{"compound": "monoclinic Mo2SeTe3", "space_group": "No. 6", "system": "+3% uniaxial deformation along [100]", "method": "rVV10", "minimum optical phonon frequency ω_min at the Γ point (imaginary modes negative) [1/cm]": 89.44}
{"compound": "ZrCoAs", "space_group": "F-43m", "system": "+2.4% biaxial strain in the (001) plane", "method": "r2SCAN", "calculated Eg (direct) [eV]": 1.976}
{"compound": "trigonal Be2CdZnO4", "space_group": "No. 156", "method": "PBEsol", "remark": "doubtful", "hole effective mass mh* harmonically averaged over directions [m_0]": 0.751}
{"compound": "orthorhombic Hf3TiCN3", "space_group": "No. 25", "method": "r2SCAN", "E_form [eV atom⁻¹]": -1.73}
{"compound": "orthorhombic CdHg4STe4", "space_group": "No. 44", "method": "r2SCAN", "average volume per atom [Å3/atom]": 33.4}
{"compound": "rhombohedral Zr2Ir3Cd2", "space_group": "No. 166", "method": "r2SCAN", "average volume per atom [Å3/atom]": 18.9}
{"compound": "cubic Nb3Ta", "space_group": "No. 225", "method": "SOGGA", "minimum optical phonon frequency ω_min at the Γ point (imaginary modes negative) [1/cm]": 147.3}
{"compound": "monoclinic Ba2LuWO6", "space_group": "No. 12", "method": "PET-OMAD-S (machine-learned potential)", "minimum optical phonon frequency ω_min at the Γ point (imaginary modes negative) [1/cm]": -47.51}